{"formula": "clean InP(110)", "case": "reaction Zn(C2H5)2(g) → ZnC2H5* + C2H5* (dissociative adsorption; ZnC2H5 goes to the P atom and C2H5 to the In atom) at two top atoms that face each other across a trough (bare In and bare P), 1.47 nm² cell", "xc": "r2SCAN+rVV10", "TS bond length of the new Zn-P bond [Å]": 2.44, "TS bond length of the new C-In bond [Å]": 2.46, "saddle-point distance R(Zn···C) of the bond broken in the reaction [Å]": 2.11}